Calculated properties

Co$_5$Ir$_3$ in C2/c, No. 15 by r2SCAN (remark: metallic, and in good metals electrons carry most of the heat) → bulk over shear modulus 2.23, longitudinal sound speed 5.28 km/s, transverse sound speed 2.79 km/s, mean sound speed 3.12 km/s, Debye temperature 403 K, minimum lattice thermal conductivity 1.1 W/(m K)
CaMgS2 in R-3m by r2SCAN → bulk over shear modulus 1.53, longitudinal sound speed 7.03 km/s, transverse sound speed 4.15 km/s, mean sound speed 4.60 km/s, Debye temperature 502 K, minimum lattice thermal conductivity 1.1 W/(m K)
C$_{14}$H$_{14}$O$_2$ in P-1, No. 2 by r2SCAN+rVV10 → bulk over shear modulus 3.09, longitudinal sound speed 3.50 km/s, transverse sound speed 1.67 km/s, mean sound speed 1.87 km/s, Debye temperature 273 K, minimum lattice thermal conductivity 0.91 W/(m K)
Mg$_3$Ir$_5$Si$_2$ in P4/mbm, No. 127 by r2SCAN (remark: metallic, and in good metals electrons carry most of the heat) → bulk over shear modulus 2.56, longitudinal sound speed 4.72 km/s, transverse sound speed 2.39 km/s, mean sound speed 2.68 km/s, Debye temperature 324 K, minimum lattice thermal conductivity 0.87 W/(m K)